First-principles data

With r2SCAN+rVV10, we obtain for a neutral Sb atom on Si's site in P-capped Si(001)-2×1, clean (2.36 nm² supercell) (remark: a carrier lies partly on the slab's underside; includes a rearrangement of the surface) a Hirshfeld charge of the Sb atom (in the third atomic layer (under a dimer row)) of 0.11 e.